Simulation summary

formula	space group	method	remark	top zone-centre optical mode [cm^-1]
LaAlTa2O8	Cmmm	MACE-MPA-0 (machine-learned potential)	without LO-TO splitting	773